Simulation summary

[PBE] Zr4MoC5 (zirconium molybdenum carbide) (R-3m), neutral vacant Zr site (site 1 of 2), 30-atom supercell, elemental reference states: E_form = 7.24 eV